DFT results

amorphous SiO₂ with 4.1×10¹⁴ OH/cm², tricarbonyl(trimethylenemethane)ruthenium adsorbed on a full inhibitor layer of (tert-butyl)(dimethylamino)dimethylsilane (bound by SiMe2(tBu)(NMe2) + H* → SiC6H15* + C2H7N; 2.1 per nm²), less one molecule per cell,, 1.45 nm² cell; transition-state theory on ωB97M-V//r²SCAN+rVV10 (remark: not checked against measurements; one patch of a glass that a learned potential made; the slab has a lower form; with estimated vibrations); Arrhenius activation energy of molecular desorption (250 °C): 0.63 eV; log10 of the rate constant of molecular desorption in s⁻¹ (150 °C): 10.0; log10 of the rate constant of molecular desorption in s⁻¹ (250 °C): 11.5; log10 of the rate constant of molecular desorption in s⁻¹ (350 °C): 12.4